* a-HfO2/O-Ru(C6H6)(chd·H)* with 6.7 OH nm⁻², formed via O-H* + Ru(C6H6)(chd) → O-Ru(C6H6)(chd·H)*, reaction Ru(C6H6)(chd·H)* + H2 → RuH(C6H6)* + chd·H2, 1.19 nm² cell, gas at 10 Pa: transition-state theory on rev-vdW-DF2//r2SCAN+rVV10 (remark: not checked against measurements; a lower path may exist; one patch of a glass that a learned potential made; other bonds change too) log10 of the net rate per site in s⁻¹, ignoring competing reactions (150 °C) -5.6, log10 of the net rate per site in s⁻¹, ignoring competing reactions (250 °C) -3.9, log10 of the net rate per site in s⁻¹, ignoring competing reactions (350 °C) -2.8, log10 of the net rate per site in s⁻¹, ignoring competing reactions (450 °C) -1.9
* bare TiN(100), reaction 2 C8H17S* → C16H34S* + S* at a full inhibitor layer of 1-octanethiol (bound by OctSH → C8H17S* + ½ H2; 5.6 per nm²), 1.78 nm² cell: transition-state theory on optB88-vdW//r2SCAN+rVV10 (remark: r2SCAN+rVV10 missed its lab check on layers' densities and losses; a higher saddle may lie on the way; other bonds change too; the product can fall back, so it assumes a further step that takes 1 s; the products may lie far above their lowest places; with estimated vibrations) log10 of the net rate per site in s⁻¹, ignoring competing reactions (150 °C) -8.4, log10 of the net rate per site in s⁻¹, ignoring competing reactions (250 °C) -6.7, log10 of the net rate per site in s⁻¹, ignoring competing reactions (350 °C) -5.6, log10 of the net rate per site in s⁻¹, ignoring competing reactions (450 °C) -4.9